formula; symmetry; method; result
C14H8ClCuN4; P2/c; r2SCAN+rVV10; "mean Cu Bader volume 14.9 Å^3; mean C Bader volume 9.3 Å^3; mean N Bader volume 14.3 Å^3; mean H Bader volume 6.0 Å^3; mean Cl Bader volume 30.4 Å^3"
Zn2Ga5Al2; Ima2; r²SCAN; "mean Zn Bader volume 17.0 Å^3; mean Ga Bader volume 19.4 Å^3; mean Al Bader volume 13.3 Å^3"
Na2MnSnCl6; R3; r2SCAN+U+rVV10; "mean Na Bader volume 9.2 Å^3; mean Mn Bader volume 11.6 Å^3; mean Sn Bader volume 22.4 Å^3; mean Cl Bader volume 32.5 Å^3"
GdTaO4; I41/a; r²SCAN; "mean Gd Bader volume 13.7 Å^3; mean Ta Bader volume 10.0 Å^3; mean O Bader volume 13.2 Å^3"
MgGaAl; F-43m; r²SCAN; "mean Mg Bader volume 6.7 Å^3; mean Ga Bader volume 36.5 Å^3; mean Al Bader volume 16.2 Å^3"
YNiGa2Al2; Cmcm; r²SCAN; "mean Y Bader volume 15.7 Å^3; mean Ni Bader volume 25.1 Å^3; mean Ga Bader volume 20.4 Å^3; mean Al Bader volume 10.1 Å^3"
Na2TaVSe4; P-6m2; r²SCAN; "mean Na Bader volume 9.1 Å^3; mean Ta Bader volume 15.2 Å^3; mean V Bader volume 11.1 Å^3; mean Se Bader volume 29.2 Å^3"
Am2TiO4; I4/mmm; r2SCAN+U; "mean Am Bader volume 19.4 Å^3; mean Ti Bader volume 6.9 Å^3; mean O Bader volume 12.1 Å^3"
Y2Pd3AuSi4; P-4m2; r²SCAN; "mean Y Bader volume 15.4 Å^3; mean Pd Bader volume 20.6 Å^3; mean Au Bader volume 22.2 Å^3; mean Si Bader volume 14.8 Å^3"
MgMnCo2C; P4/mmm; r²SCAN; "mean Mg Bader volume 5.5 Å^3; mean Mn Bader volume 13.9 Å^3; mean Co Bader volume 14.6 Å^3; mean C Bader volume 9.7 Å^3"
Ni3SnSb5; P2/m; r²SCAN; "mean Ni Bader volume 14.3 Å^3; mean Sn Bader volume 22.8 Å^3; mean Sb Bader volume 24.7 Å^3"
TaMo3Fe8; P3m1; r²SCAN; "mean Ta Bader volume 14.7 Å^3; mean Mo Bader volume 16.0 Å^3; mean Fe Bader volume 11.9 Å^3"
Sc2ZnC; P63/mmc; r²SCAN; "mean Sc Bader volume 11.1 Å^3; mean Zn Bader volume 27.8 Å^3; mean C Bader volume 17.9 Å^3"
Ba3Sr3Mo2N8; P212121; r²SCAN; "mean Ba Bader volume 26.7 Å^3; mean Sr Bader volume 18.4 Å^3; mean Mo Bader volume 11.8 Å^3; mean N Bader volume 19.5 Å^3"
MnNbVO6; Cm; r2SCAN+U; "mean Mn Bader volume 10.3 Å^3; mean Nb Bader volume 9.5 Å^3; mean V Bader volume 6.6 Å^3; mean O Bader volume 13.5 Å^3"
Ni2In-type strontium fluoride; P63/mmc; r²SCAN; "mean Sr Bader volume 15.8 Å^3; mean F Bader volume 13.1 Å^3"